We ran LDA on the (010) surface of ZrO2 [C2/m] (10.4 Å film) and found that its CBM depth below vacuum is 2.81 eV. Experiment gives ZrO2 (phase not stated) an electron affinity of 2.5 eV.

We ran HSE06 on the (001) surface of Sr3GeO [Pnma] (7.1 Å film) and found that its CBM depth below vacuum is 1.66 eV.

We ran LDA on the (100) surface of tetragonal zircon BiVO4 [I41/amd] (3.7 Å film) and found that its CBM depth below vacuum is 4.36 eV.

When a two-dimensional (2D) nanosheet of trigonal Sb2Te3 [P-3m1, trigonal] (2-layer) is calculated with SCAN+rVV10, the CBM depth below vacuum is 4.37 eV.